PBEsol gives orthorhombic LuYNi2In (010) in Amm2 (film thickness 3.8 Å) a surface formation energy of 1.46 J/m2. LDA gives thenardite-type silver sulphate (010) (film thickness 8.5 Å) (remark: doubtful: it includes the strain energy of another functional's geometry) a surface formation energy of 0.64 J/m2. WC gives the (110) surface of cubic SrF2 in Fm-3m (14.3 Å film) (remark: doubtful: it includes the strain energy of another functional's geometry) a surface formation energy of 0.55 J/m2. Measurements on SrF2 (fluorite, Fm-3m) find a surface energy of 0.356 J/m² (controlled cleavage). SevenNet-0 (machine-learned potential) predicts that orthorhombic Ge2N2O (010) in Cmc2_1 (film thickness 11.7 Å) has a surface formation energy of 1.45 J/m2. PBEsol gives the (010) surface of Ta2O5 in Cmmm (13.0 Å film) a surface formation energy of 0.74 J/m2. r²SCAN+rVV10 gives monoclinic ScVB2 (010) in P2_1/m (film thickness 4.6 Å) (remark: doubtful: it includes the strain energy of another functional's geometry) a surface formation energy of 2.83 J/m2. LDA predicts that the (11-20) surface of CuPt-ordered Ga2PAs in R3m (3.9 Å film) (remark: doubtful: it includes the strain energy of another functional's geometry) has a surface formation energy of 0.71 J/m2. WC gives the (110) surface of Ti4CN3 in P4/mmm (6.3 Å film) (remark: doubtful: it includes the strain energy of another functional's geometry) a surface formation energy of 1.62 J/m2. PBEsol predicts that rutile hafnia (001) (film thickness 9.6 Å) has a surface formation energy of 1.89 J/m2. WC predicts that the (111) facet of cubic iron (Fe) in Im-3m (film thickness 12.7 Å) (remark: doubtful: it includes the strain energy of another functional's geometry) has a surface formation energy of 3.28 J/m2. When Fe (α (bcc), Im-3m) is measured, the mean surface energy is 2.2 J/m². PW91 gives trigonal ordered Cd0.5Hg0.5S (11-20) in P3m1 (film thickness 4.2 Å) (remark: doubtful: it includes the strain energy of another functional's geometry) a surface formation energy of 0.19 J/m2. SevenNet-0 (machine-learned potential) gives orthorhombic WMoGeSi3 (010) in Amm2 (film thickness 9.2 Å) a surface formation energy of 0.98 J/m2. PBEsol predicts that the (010) surface of HfIn in Pnma (4.1 Å film) has a surface formation energy of 1.39 J/m2. PET-OMat-S (machine-learned potential) predicts that the (110) surface of Ba2CaOsO6 in Fm-3m (11.9 Å film) has a surface formation energy of 0.88 J/m2. SevenNet-l3i5+D3(BJ) (machine-learned potential) predicts that the (11-20) facet of rhombohedral yttrium orthoaluminate (YAlO3) in R-3c (film thickness 7.9 Å) has a surface formation energy of 1.64 J/m2. PBE predicts that rhombohedral Si2CGe (11-20) in R3m (film thickness 7.1 Å) has a surface formation energy of 1.10 J/m2. PBE predicts that the (11-20) facet of rhombohedral sodium bismuth fluoride (NaBiF4) in R-3m (film thickness 6.0 Å) (remark: doubtful: it includes the strain energy of another functional's geometry) has a surface formation energy of 0.33 J/m2. CHGNet 0.3.0 (machine-learned potential) predicts that tetragonal CaMnSn (100) in P4/nmm (film thickness 11.1 Å) (remark: not the ground state) has a surface formation energy of 0.64 J/m2. PBEsol gives the (100) facet of monoclinic magnesium metagermanate (MgGeO3) in C2/m (film thickness 6.2 Å) a surface formation energy of 0.34 J/m2. revPBE predicts that the (0001) surface of NiSi2 in P-3m1 (21.2 Å film) (remark: doubtful: it includes the strain energy of another functional's geometry) has a surface formation energy of 1.27 J/m2. PBE gives orthorhombic GaAl2As3 (010) in Imm2 (film thickness 6.0 Å) (remark: doubtful: it includes the strain energy of another functional's geometry) a surface formation energy of 0.77 J/m2. PET-OMat-S+D3(BJ) (machine-learned potential) predicts that the (0001) facet of trigonal scandia (Sc2O3) in P-3m1 (film thickness 16.6 Å) has a surface formation energy of 0.83 J/m2. PBEsol gives the (10-10) surface of Na2ThF6 in P-62m (15.6 Å film) a surface formation energy of 0.26 J/m2. SevenNet-l3i5 (machine-learned potential) predicts that zircon-type yttrium arsenate (110) (film thickness 5.0 Å) has a surface formation energy of 0.76 J/m2. PBEsol predicts that the (010) surface of ReSb4 in P-1 (19.4 Å film) has a surface formation energy of 0.60 J/m2. SevenNet-0 (machine-learned potential) predicts that rhombohedral InAlPBi (11-20) in R3m (film thickness 8.6 Å) has a surface formation energy of 0.38 J/m2. rigid-ion Morse (force field) predicts that rhombohedral ordered Mg0.5Zn0.5O (11-20) in R3m (film thickness 6.5 Å) has a surface formation energy of 1.28 J/m2. PBE predicts that orthorhombic nickel germanide (010) in Pnma (film thickness 5.1 Å) has a surface formation energy of 1.36 J/m2. PBEsol predicts that monoclinic NiAl5 (001) in P2/m (film thickness 13.1 Å) (remark: doubtful: the cells may differ in a second way, such as a distortion that only some of them made, so their differences needn't come from the stated change) has a surface formation energy of 0.94 J/m2. PET-OMat-S (machine-learned potential) predicts that rhombohedral ordered GeTe0.5Se0.5 (11-20) in R3m (film thickness 8.1 Å) has a surface formation energy of 0.20 J/m2. LDA gives trigonal ordered HgSe0.5Te0.5 (11-20) in P3m1 (film thickness 9.1 Å) (remark: doubtful: it includes the strain energy of another functional's geometry) a surface formation energy of 0.20 J/m2. PW91 gives tetragonal BaRh2AsP (100) in I4mm (film thickness 5.9 Å) (remark: doubtful: it includes the strain energy of another functional's geometry) a surface formation energy of 1.07 J/m2.